[r2SCAN meta-GGA] VTa2TiSi8 (C2, monoclinic): density of states within about 0.4 eV of the Fermi level = 0.423 states/eV per atom
[DFT (PBEsol)] Al3Ni2Ce2Si5 (Cm, monoclinic): energy of mixing from CeNiAl4 and CeNiSi4 in the Cmcm structure = -36.83 meV/atom